First-principles data

Calculations on Sn7MoO16 (P-1) with r²SCAN (remark: the magnetic order is undecided) yield a net spin moment of 0.1 μ_B/atom.
With r²SCANh, we obtain for NbGe32Si31 (P-43m) (remark: the magnetic order is undecided) a net spin moment of 0.0 μ_B/atom.
With r²SCAN, we obtain for cubic WPt (Fd-3m) a net spin moment of 0.0 μ_B/atom.
Calculations on monoclinic GaAl$_7$C$_{32}$N$_{16}$H$_{32}$Br$_{24}$ (C2) with r²SCAN+D4 yield a net spin moment of 0.0 μ_B/atom.